Computed values

[r2SCAN on HSE06 geometries] HfZrO₄ [Pc, no. 7], nearest-neighbor Ga_Hf–Y_Hf pair, polar orthorhombic phase, Hf and Zr in alternate (001) planes, charge -1, spin 1/2, about C1 symmetry, nucleus: O with 1 Hf at 2.05 Å, 1 Ga at 2.10 Å, 1 Zr at 2.19 Å and 1 O at 2.33 Å, 2.33 Å from the atom with the most spin (remark: a lower, rearranged state exists): ¹⁷O quadrupolar coupling constant C_Q = -4.15 MHz, spin density integrated over the atom's Voronoi cell = 0.301 electrons
[r2SCAN on HSE06 geometries] monoclinic HfO₂, nearest-neighbor F_O–Sr_Hf pair, charge 0, spin 1/2, on the O site with 3 Hf at a mean 2.08 Å, about C1 symmetry, nucleus: O with 1 O at 2.09 Å and 4 Hf at 2.19 to 2.43 Å, 2.09 Å from the atom with the most spin (remark: this charge is never the stable one): ¹⁷O quadrupolar coupling constant C_Q = -6.02 MHz, spin density integrated over the atom's Voronoi cell = 0.399 electrons